First-principles data

| Compound | Symmetry | System | Theory | e²Qq/h (¹⁴N) [MHz] | Spin-up minus spin-down electron count in the atom's Voronoi cell [electrons] |
|---|---|---|---|---|---|
| wurtzite aluminum nitride | No. 186 | boron–vacancy complex (B(Al)–Va(Al)), charge -1, spin 1, about C1 symmetry, nucleus: N with 1 B at 1.59 Å and 2 Al at 1.94 to 1.95 Å, with the most spin | r²SCAN on HSE06 geometries | 4.31 | 0.783 |